Simulation summary

* Hf5ZnSb3 (hafnium zinc antimonide) (P63/mcm, no. 193), ion: Zn, by: vacancy, directions: 1: r²SCAN (on a learned potential's structures, which DFT didn't relax again where its forces were small, with any size correction from that potential's own relaxations) V_Zn hopping barrier E_mig for the easiest percolating pathway 1.99 eV
* VZn2 (I4/mmm), ion: Zn, by: vacancy, directions: 1: r²SCAN (on a learned potential's structures, which DFT didn't relax again where its forces were small, with any size correction from that potential's own relaxations) V_Zn hopping barrier E_mig for the easiest percolating pathway 0.46 eV